Calculated properties

| crystal | symmetry | theory | maximum local moment m$_{max}$ [μ_B] | magnetic polarization J [T] | absolute spin polarisation at the Fermi level [%] | energy advantage of parallel spin alignment over the best alternative arrangement [meV per magnetic atom] |
|---|---|---|---|---|---|---|
| RuO$_3$ (ruthenium trioxide) | P2$_1$/c | r2SCAN+rVV10 | 0.95 | 0.00 | 0.00 | -106 |